DFT results

1. KLaSn2O6 (I-42m), +2% biaxial strain in the (001) plane, other dimensions held: PBEsol theoretical direct band gap 1.288 eV